DFT results

crystal & space group & system & theory & result \\
\hline
Pd₅Ag₂Au₂ & P1̄ & 197Au Mössbauer spectroscopy & DFT-r2SCAN & QS(Au) -0.22 mm/s; V_zz at the Au nucleus -1.92 ×10²¹ V/m²; asymmetry parameter η of the Au EFG tensor 0.67 \\
Ti₂Ta₂Ir & I4/mmm & 193Ir Mössbauer spectroscopy & DFT-r2SCAN & QS(Ir) -3.68 mm/s; V_zz at the Ir nucleus -23.9 ×10²¹ V/m²; asymmetry parameter η of the Ir EFG tensor 0.00 \\
Ba2SrCaAu & P4/mmm & 197Au Mössbauer spectrum & DFT-r2SCAN & QS(Au) -1.30 mm/s; V_zz at the Au nucleus -12.2 ×10²¹ V/m²; asymmetry parameter η of the Au EFG tensor 0.00 \\
AuSn2Se & R-3m & 197Au Mössbauer spectrum & r²SCAN+rVV10 & QS(Au) -1.73 mm/s; V_zz at the Au nucleus -16.3 ×10²¹ V/m²; asymmetry parameter η of the Au EFG tensor 0.00 \\
Zr₄AuN₂ & Cmcm & 197Au Mössbauer spectroscopy & DFT-r2SCAN & QS(Au) 3.16 mm/s; V_zz at the Au nucleus 29.1 ×10²¹ V/m²; asymmetry parameter η of the Au EFG tensor 0.38 \\
Mg₂Ir₂Zn₃ & C2/m & 193Ir Mössbauer spectroscopy & DFT-r2SCAN & QS(Ir) 3.39 mm/s; V_zz at the Ir nucleus 19.4 ×10²¹ V/m²; asymmetry parameter η of the Ir EFG tensor 0.92 \\
La2NiIrZn4 & Amm2 & 193Ir Mössbauer spectrum & DFT-r2SCAN & QS(Ir) 6.26 mm/s; V_zz at the Ir nucleus 37.3 ×10²¹ V/m²; asymmetry parameter η of the Ir EFG tensor 0.74 \\
EuAuAl & Pnma & 197Au Mössbauer spectroscopy & DFT-r2SCAN & QS(Au) 2.46 mm/s; V_zz at the Au nucleus 23.0 ×10²¹ V/m²; asymmetry parameter η of the Au EFG tensor 0.25 \\